First-principles data

ZnSiO3 (R-3c) by RPA@r2SCAN → E_form -2.35 eV/atom; vs measured: ZnSiO3 (phase not stated): formation enthalpy = -306.95 kcal/mol, or -2.6621 eV/atom (298 K)
Hg7Ag2 (P-31m) by DFT-HSE06 → E_form 0.06 eV/atom
ScHfBi (P4/nmm) by DFT-r2SCAN → E_form -0.49 eV/atom
CdSbO2F (P21/m) by SevenNet-l3i5+D3(BJ) (machine-learned potential) → E_form -1.60 eV/atom